Crystal  System  Functional  Remark  Arrhenius activation energy of the reaction from the adsorbed state (250 °C) [eV]  Log10 of the rate constant of the reaction from the adsorbed state in s⁻¹ (250 °C)  Log10 of the reverse rate constant in s⁻¹ (250 °C)  Log10 of the reaction probability per collision (250 °C)
clean W(110)  reaction ZrCp(NMe2)3 → C11H22N3Zr* + H* (by C-H scission; ZrCp(NMe2)3 = (cyclopentadienyl)tris(dimethylamido)zirconium) at a full inhibitor layer of aniline (bound by aniline → C6H6N* + ½ H2; 2.0 per nm²), less one molecule per cell,, in-plane cell area 1.48 nm², pressure of the gas 10 Pa  transition-state theory on optB88-vdW//r²SCAN+rVV10  not checked against measurements; with estimated vibrations  0.34  9.8  2.3  -0.6
SiOCH model surface of methylated a-SiO2 (2.8 Si-CH3/nm², 1.4 OH/nm²)  reaction O-H* + AlHMe2 → O-AlMe2* + H2 (AlHMe2 = hydridodimethylaluminium), in-plane cell area 1.45 nm², pressure of the gas 10 Pa  transition-state theory on ωB97M-V//r²SCAN+rVV10  r2SCAN+rVV10 missed its lab check on sticking probabilities; one patch of a glass that a learned potential made; the slab may have a lower form  0.43  8.7  -1.8  -0.1